When a neutral native nitrogen interstitial (N_i) in B1 N1 in P-6m2, No. 187 (48-atom host supercell) is calculated with DFT (PBE), the total spin moment m_s of the cell is 1 μ_B and the maximum local spin moment is 0.074 μ_B.
When the (11-20) surface of Al2 Ni1 in P-3m1, No. 164 (11.1 Å slab) is calculated with DFT (PBEsol), the average nearest-neighbor distance is 2.400 angstrom, the distance between the top and bottom atomic planes of the slab is 9.809 angstrom and the shortest interatomic contact is 2.317 angstrom.
We ran LDA (VWN) on a (001) film of CaBi2 (about 9 Å thick) (remark: doubtful) and found that its density of states N(E) averaged over approximately E_F ± 0.2 eV is 0.474 states/eV per atom.
We ran PET-MAD-S 1.6 (machine-learned potential) on Au3 Na2 in Immm, No. 71 and found that its lowest Γ-point phonon frequency excluding acoustic modes (imaginary reported as negative) is 48.24 cm-1.
We ran DFT (PBEsol) on the (110) surface of anatase-type IrO2 (4.1 Å slab) and found that its WF is 5.25 eV.
We ran DFT (PBEsol) on Cd1 Mn1 Se1 Te1 in R3m, No. 160 (remark: not the ground state) and found that its K_0 is 47 GPa.
We ran DFT (PBE) on a carbon-for-phosphorus substitution (CP) in As2 Ga3 P1 in P3m1, No. 156 (biaxially strained by +0.5% in the (0001) plane ({111} in cubic notation), substituted fraction 1/4) and found that its length of lattice vector a is 4.025 angstrom, its c is 9.652 angstrom, its doped-site bond distance d_avg, averaged over the 4 nearest neighbours is 2.097 angstrom and its ΔV_atom/V_atom is -1.323 %.
When Al2 As4 Ga3 In1 N2 in Cm, No. 8 is calculated with DFT (PBE), the computed bandgap is 0.79 eV.